First-principles data

Formula	Space group	Case	expt.	Functional	Result
rhombohedral CrF$_3$	R-3c, rhombohedral	-	ordered moment = 3 μB (rhombohedral VF3 type, for Cr, neutron diffraction)	DFT-PBE	largest local spin magnetic moment μ$_{spin}$ 2.828 μ_B
Sn2GeSeTe2	P3m1	(11-20) surface, 8.5 Å film	-	HSE06@PBE	electron affinity χ 3.85 eV